Q: What does TASK give for Cd3MnMg4S4Te4 (space group Cm, monoclinic) (uniaxial strain ∥ [010]: +4.5%, transverse dimensions constant)?
A: The maximum spin magnetic moment on a single atom is 4.573 μB.

Q: What does HSE give for Ga2MnSbO8 (space group Cmmm, orthorhombic)?
A: The maximum spin magnetic moment on a single atom is 2.670 μB.

Q: What does GGA-PBEsol give for barium iron tantalate (space group Fm-3m, cubic) (spin spiral, turn angle 120°)?
A: The maximum spin magnetic moment on a single atom is 3.968 μB and the relative energy ΔE (FM start = 0) is -25.10 meV per Fe atom.

Q: What does HSE give for CrAg2O2 (space group P-3m1, trigonal) (ferromagnetic alignment)?
A: The maximum spin magnetic moment on a single atom is 2.773 μB.

Q: What does r2SCAN+D3(BJ) give for VSSe (space group Cm, monoclinic)?
A: The maximum spin magnetic moment on a single atom is 1.106 μB.

Task: estimate the HSE result for CuEuTeF (space group P4/nmm, tetragonal).
Answer: maximum spin magnetic moment on a single atom 6.878 μB

Q: What does rSCAN give for NbFeBiSrO6 (space group R3, rhombohedral) (under biaxial strain of -0.75% in the (0001) plane)?
A: The maximum spin magnetic moment on a single atom is 3.636 μB.

Q: What does HSE12s give for FeAlO4 (space group I41md)?
A: The maximum spin magnetic moment on a single atom is 3.030 μB.

Task: estimate the GGA-PBEsol result for FeScBa2O6 (space group Fm-3m, cubic).
Answer: maximum spin magnetic moment on a single atom 2.212 μB

Task: estimate the HSE result for ZnMn6SiN2 (space group P4/mmm, tetragonal).
Answer: maximum spin magnetic moment on a single atom 3.567 μB

Task: estimate the optPBE-vdW result for PbCuF4 (space group C2/m).
Answer: maximum spin magnetic moment on a single atom 0.681 μB

Task: estimate the mBEEF result for FeNO4 (space group C2, monoclinic).
Answer: maximum spin magnetic moment on a single atom 4.041 μB